First-principles data

[DFT-r2SCAN] Fr₂NaRh₃F₁₂ [R3̄m]: convex hull distance ΔE_hull = 0.0 meV per atom, mass per unit volume = 5.55 g/cm^3, formation energy with SOC = -2.268 eV atom⁻¹